Simulation summary

HSE06 (relaxed in HSE06) + transition-state theory with r²SCAN prefactors predicts that a-InGaZnO<sub>4</sub>:H_i (sample-averaged) (remark: a learned potential made the glass; the activation energy is too high, to judge by measurements) has a common logarithm of the defect's diffusion coefficient in cm² s⁻¹, charge state +1, 100 °C of -19.0, a common logarithm of the defect's diffusion coefficient in cm² s⁻¹, charge state +1, 200 °C of -15.2, a common logarithm of the defect's diffusion coefficient in cm² s⁻¹, charge state +1, 300 °C of -12.8 and a common logarithm of the defect's diffusion coefficient in cm² s⁻¹, charge state +1, 400 °C of -11.1.